crystal, symmetry, theory, elastic constant C44 [GPa], Poisson's ratio (Hill average), longitudinal speed of sound in a polycrystal [km/s], transverse speed of sound in a polycrystal [km/s], elastic Debye temperature [K]
CaY2Cu, "P4/mmm, No. 123", SevenNet-0 (machine-learned potential), 10.96, 0.364, 3.648, 1.685, 185.2
Rb2AuCl, "P4/mmm, No. 123", PET-OMat-S (machine-learned potential), 5.83, 0.263, 2.242, 1.271, 129.2
TaIrGe, "F-43m, No. 216", r2SCAN meta-GGA, 107.4, 0.325, 4.910, 2.503, 319.3
Sr2CaInN, "P4/mmm, No. 123", MACE-MPA-0 (machine-learned potential), 30.13, 0.254, 4.216, 2.421, 261.8